Computed values

Calculations on a niobium dopant on a zirconium site adjacent to a nitrogen dopant on an oxygen site in monoclinic zirconium(IV) oxide (charge +1, spin 1/2, on the O site with 3 Zr at a mean 2.09 Å, about C1 symmetry, nucleus: Zr with 6 O at 2.06 to 2.25 Å and 1 N at 2.19 Å, 2.19 Å from the atom with the most spin) with DD-PBE0 on HSE06 geometries (remark: not checked against measurements; this charge is never the stable one) yield a CQ(⁹¹Zr) of -25.3 MHz.